{"compound": "Mn3FeAl2Ta2N8", "space_group": "Pc", "method": "DFT-HSE06", "calculated band gap with SOC [eV]": 2.71}
{"compound": "PtTeO3", "space_group": "Pnma", "method": "HSE06+D3", "calculated band gap with SOC [eV]": 2.27}
{"compound": "Sc23TaTe12S24", "space_group": "Pmm2", "method": "HSEsol", "calculated band gap with SOC [eV]": 0.50, "calculated density [g/cm3]": 4.03, "decomposition energy ΔEd (compound minus competing phases) [meV atom⁻¹]": 60}
{"compound": "BiZn6IO12", "space_group": "Pa-3", "method": "DFT-HSE06", "calculated band gap with SOC [eV]": 2.07}